Calculated properties

In2Ga2AsP3 [C2] by r2SCANh => calculated band gap 1.7 eV
TiBrCl2 [P1] by r2SCAN+D3(BJ) => formation energy -1.8 eV/atom